Calculated properties

According to DFT (r2SCAN), NbScCa₂O₆ in #146 has an ion-clamped dielectric constant (r²SCAN) of 4.40. At the r2SCAN+rVV10 level, Sc2Se2S in Immm shows a Fröhlich α_e of 0.90, an electron Fröhlich polaron binding energy E_pol of 36.9 meV, a hole Fröhlich coupling constant α of 0.77, a large-polaron binding energy E_p (holes) of 31.9 meV, a mean LO-phonon energy E_LO of 41 meV and a total (electronic + ionic) dielectric constant used for polaron modeling of 20.6.